DFT results

- clean (110) surface of copper, surface Cu atom (bonded to 7 Cu, and to Si of the adsorbate; 0.1 Å above the adsorbate-free surface's top heavy atom; one of 2 alike) beside the adsorbed product of the step SiMe3(NMe2) → SiMe3* + NMe2*, surface coverage 0.93 nm⁻²: RPBE ΔSCF on r²SCAN+rVV10 geometries (remark: its lab check passed, but had no case like this; the product may have lower forms) core-level Cu 2p3/2 binding energy (from the Fermi level, calibrated to one measured line) 932.61 eV, core-level Cu 2p3/2 binding-energy shift (relative to the substrate's own line) -0.20 eV